ordered Hf0.2Ti0.8S2 (C2/m, No. 12) by r2SCAN+rVV10 (remark: doubtful) → electron band mass 0.63 m_0
PbSi7C8 (R3m, No. 160) by HSE06 → calculated E_gap 0.80 eV